Computed values

HfS2 on SbI3 by r2SCAN+rVV10 with HSE06 band edges (remark: this method failed a lab check: barrier for holes) => valence band offset of SbI$_3$ with respect to HfS$_2$ 0.414 eV
PtSeTe/MoTe$_2$ heterobilayer by r2SCAN+rVV10 with HSE06 band edges (remark: this method failed a lab check: barrier for holes) => valence band offset of MoTe$_2$ with respect to PtSeTe -0.302 eV
MoTeSe/InSe heterobilayer by r2SCAN+rVV10 with HSE06 band edges (remark: this method failed a lab check: barrier for holes) => valence band offset of InSe with respect to MoTeSe -0.670 eV
LaOBr on PdS2 by r2SCAN+rVV10 with HSE06 band edges (remark: this method failed a lab check: barrier for holes) => valence band offset of PdS$_2$ with respect to LaOBr 1.73 eV
PdSe$_2$/SnS$_2$ heterobilayer by r2SCAN+rVV10 with HSE06 band edges (remark: this method failed a lab check: barrier for holes) => valence band offset of SnS$_2$ with respect to PdSe$_2$ -1.36 eV
ZrNCl/HfNBr heterobilayer by r2SCAN+rVV10 with HSE06 band edges (remark: this method failed a lab check: barrier for holes) => valence band offset of HfNBr with respect to ZrNCl 0.424 eV
MgI$_2$/MoTe$_2$ heterobilayer by r2SCAN+rVV10 with HSE06 band edges (remark: this method failed a lab check: barrier for holes) => valence band offset of MoTe$_2$ with respect to MgI$_2$ 1.72 eV
WSSe/ZrS$_2$ heterobilayer by r2SCAN+rVV10 with HSE06 band edges (remark: this method failed a lab check: barrier for holes) => valence band offset of ZrS$_2$ with respect to WSSe -1.71 eV